Calculated properties

Within SevenNet-0+D3(BJ) (machine-learned potential), Mg2Zn3CdO6 (space group Cm) (under uniaxial strain of +3% in the [010] direction) is found to have a strain energy of 3.422 meV atom⁻¹ and a σ_uniaxial (tensile > 0) of 2.854 GPa.
low quartz (SiO2) (-2.4% (0001) biaxial strain) was studied in PBEsol, where its a-axis length equals 4.840 Å, its lattice parameter c equals 5.478 Å, its ρ_calc equals 2.694 g/cc, its mean nearest-neighbour distance equals 1.620 Å, its minimum first-shell distance around O equals 1.620 Å and its longest center-to-vertex distance in the O coordination polyhedron equals 1.625 Å. As measured, unstrained SiO2 (alpha quartz, P3121) has a = 4.913, c = 5.405 Å (298 K, X-ray powder diffraction). As measured, unstrained SiO2 (β-quartz (low-temperature form, trigonal), P3121) has a density of 2.65 g/cm³ (293 K).
SrPbTi2O6 (space group Pmm2) was studied in PBEsol, where its volume equals 12.1 Å3/atom.
Within LDA, ScZnInO4 (space group R3m) ([0001]–[1-100] shear strain: +1.5%) is found to have an average electron effective mass of 0.26 m_e.
Al3PAs2 (space group P3m1) (+2.4% (0001) biaxial strain) was studied in PBEsol, where its calculated minimum direct band gap equals 1.678 eV.
Within PBE, Cd2ZnS3 (space group P3m1) is found to have a ΔE_f of -0.66 eV atom⁻¹.
Hf2N2O (space group C2/c) was studied in r²SCAN, where its ΔE_f equals -2.52 eV atom⁻¹.
Y4As2Se3 (space group P-6m2) was studied in r²SCAN, where its ρ_calc equals 4.925 g/cc, its mean nearest-neighbour distance equals 2.834 Å, its a-axis length equals 8.555 Å, its lattice parameter c equals 3.949 Å and its mean Se-site bond distance (CN = 4) equals 2.760 Å.
Within MACE-MPA-0+D3(BJ) (machine-learned potential), Cs2AgInCl6 double perovskite (space group Fm-3m) (+2% uniaxial strain along [111]) is found to have a strain energy of 1.003 meV atom⁻¹ and a σ_uniaxial (tensile > 0) of 0.552 GPa.
Within PBE+U, BaPbTi2O6 (space group P4/mmm) (on the lattice of BaPbZr2O6) (remark: doubtful) is found to have an average electron effective mass of 0.84 m_e.
NbW3Se8 (space group Pmm2) was studied in rev-vdW-DF2, where its ΔE_f equals -0.63 eV atom⁻¹.
HfTiSi2O8 (space group Pm) (-3% (001) biaxial strain) was studied in PBE, where its longest center-to-vertex distance in the Ti coordination polyhedron equals 2.041 Å and its strain along the (001) plane normal equals 3.008 %.
Pt8GeSi7 (space group Cm) was studied in PBE, where its ΔE_f equals -0.64 eV atom⁻¹.
Within GW (G0W0 from PBE), 2H-SnS2 (space group P-3m1) (+1.5% shear strain between [11-20] and [1-100]) is found to have a calculated energy gap of 2.00 eV. As measured, unstrained SnS2 (hexagonal, P-3m1) has a band gap of 2.3 eV.
Within r²SCAN, Sn4SSe2Te (space group Pmmm) is found to have a volume of 27.6 Å3/atom.
Within PBE, Ag2AlGaS4 (space group I-4) is found to have a frequency of the lowest Γ-point optical mode (negative values denote imaginary frequencies) of 36.17 cm⁻¹.
Within PBEsol, Zr2TaNbN4 (space group Pmm2) is found to have an a-axis length of 3.044 Å, a cell parameter along the b axis of 5.467 Å, a lattice parameter c of 5.292 Å, a ρ_calc of 9.658 g/cc and a mean nearest-neighbour distance of 2.208 Å.
LaGdV2O8 (space group I-4m2) was studied in MACE-MPA-0 (machine-learned potential), where its Hill shear modulus equals 38.56 GPa, its E_VRH equals 104.0 GPa, its C11 equals 189.6 GPa, its C12 equals 39.01 GPa, its C13 equals 81.28 GPa and its C33 equals 283.0 GPa.
CuAu-I-type GaAs0.5Sb0.5 (using the Ga2PSb cell parameters) was studied in PET-OMat-S (machine-learned potential), where its Hill shear modulus equals 32.80 GPa, its E_VRH equals 84.72 GPa, its C11 equals 118.2 GPa, its C12 equals 32.54 GPa, its C13 equals 52.72 GPa and its C33 equals 96.86 GPa.
ordered Ga0.5Al0.5N (space group P3m1) (+3% (0001) biaxial strain) was studied in GW (G0W0 from PBE), where its calculated minimum direct band gap equals 3.816 eV.
A sheet of WMo2SnTe8 (uniaxial strain ε_yy = +1.5%, y in-plane and ⊥ shortest lattice vector) was studied in PBE+D3(BJ), where its a-axis length equals 3.484 Å, its cell parameter along the b axis equals 6.360 Å, its mean nearest-neighbour distance equals 2.774 Å, its thickness d from the bottommost to the topmost atom equals 11.22 Å, its minimum first-shell distance around Sn equals 2.901 Å and its longest center-to-vertex distance in the Sn coordination polyhedron equals 3.484 Å.
Within PBE, In5AlN3As3 (space group Cm) (under uniaxial strain of +2.25% in the [010] direction) is found to have an a-axis length of 14.68 Å, a cell parameter along the b axis of 4.002 Å, a lattice parameter c of 8.823 Å, a ρ_calc of 5.753 g/cc, a mean nearest-neighbour distance of 2.234 Å and a minimum first-shell distance around Al of 1.898 Å.
TiTaC2 (space group P4/mmm) (using the ZrTaC2 cell parameters) was studied in PBEsol (remark: without LO-TO splitting), where its highest optical phonon frequency at Γ equals 532 cm⁻¹.
Within PBE, HfNb3O8 (space group Pmmm) (+0.8% (001) biaxial strain) is found to have a density of electronic states g(E) within roughly 0.4 eV on either side of the Fermi level of 0.501 states/eV per atom, a strain energy of 2.866 meV atom⁻¹ and an avg. in-plane stress (+ = tension) of 3.897 GPa.